Calculated properties

r2SCAN ΔSCF predicts that O-site F in monoclinic hafnia [P2<sub>1</sub>/c, #14] (charge +1, on the O site with 3 Hf at 2.04 to 2.14 Å, atom: Hf with 6 O at 2.04 to 2.22 Å and 1 F at 2.18 Å, 2.2 Å from the defect) (remark: such values missed their lab check, which had only other elements; the frozen core may make Hf's shifts 10 to 20% too large) has a Hf 4f binding energy shift with respect to the pristine bulk of 0.54 eV, an initial-state Hf 4f binding-energy shift with respect to the pristine crystal of 0.52 eV and a ΔE<sub>B</sub>(Hf 4f) due to final-state effects (vs. the pristine host) of 0.02 eV. HSE06 ΔSCF on r2SCAN geometries predicts that the N-N pair (N<sub>O</sub>–N<sub>O</sub>) in zircon-type hafnium silicate (charge 0, atom: Hf with 2 N at 2.06 to 2.23 Å and 6 O at 2.08 to 2.40 Å, 2.1 Å from the defect) (remark: such values missed their lab check, which had only other elements; the frozen core may make Hf's shifts 10 to 20% too large) has a Hf 4f binding energy shift with respect to the pristine bulk of -1.00 eV.